At the DFT-r2SCAN level, cubic Li6PO5I [F-43m] shows a calculated density of 3.127 g/cm3, an average nearest-neighbor distance ⟨dNN⟩ of 1.874 angstrom, a unit-cell edge length a of 8.405 angstrom and an avg. NN distance at the I site (12 neighbors) of 2.976 angstrom. According to PET-MAD-S 1.6 (machine-learned potential), hexagonal FrScTe2 [P63/mmc] has an atomic volume of 37 A^3/atom. At the DFT-r2SCAN level, tetragonal Ag2Cu [I4/mcm] shows a lowest Γ-point phonon frequency excluding acoustic modes (imaginary reported as negative) of 54.91 cm⁻¹. According to DFT-r2SCAN, tetragonal LiMg2AlTe4 [I-42m] (at 1.5 GPa) has an atomic volume of 31 A^3/atom. According to DFT-r2SCAN, cubic TiAg2In [Fm-3m] has an atomic volume of 18 A^3/atom. According to SCAN, tetragonal BaGe3Si [I4mm] has a formation energy of -0.2 eV atom⁻¹. According to DFT-r2SCAN, monoclinic In6AsP2Sb3 [C2/m] has a longitudinal sound velocity vl (polycrystalline) of 3.826 km/s, an aggregate shear-wave velocity VS of 1.926 km/s and a θD from the mean sound velocity of 220.7 K. At the MACE-MPA-0 (machine-learned potential) level, Nb2Cu [P4/nmm] shows an atomic volume of 16 A^3/atom. At the DFT-PBEsol level, ZnCd4S2Te3 [R3m] shows a bulk modulus B of 49 GPa. At the HISS level, D019 Fe3Ga [P63/mmc] shows a calculated energy gap of 0.0 eV. According to DFT-r2SCAN, Cu2GeSe2Te [Imm2] has a unit-cell edge length a of 4.068 angstrom, a cell length b of 11.94 angstrom, a unit-cell edge length c of 5.731 angstrom, a calculated density of 5.792 g/cm3 and an average nearest-neighbor distance ⟨dNN⟩ of 2.426 angstrom. According to DFT-PBEsol, L12 Mn3Ge [Pm-3m] (+2.4% uniaxial strain along [001]) has an atomic volume of 12 A^3/atom. According to EAM (force field), cubic TiCoPtCu [F-43m] has a lowest Γ-point phonon frequency excluding acoustic modes (imaginary reported as negative) of 145.8 cm⁻¹. At the r2SCAN+D3(BJ)-ATM level, rhombohedral Ta3WO6 [R3] shows a formation energy of -2.1 eV atom⁻¹. According to SevenNet-0 (machine-learned potential), tetragonal ZnSiN2 [I-42d] (at 10 GPa) has an atomic volume of 10 A^3/atom. At the DFT-r2SCAN level, cubic PbCl3 [Fm-3m] shows a formation energy of -0.9 eV atom⁻¹.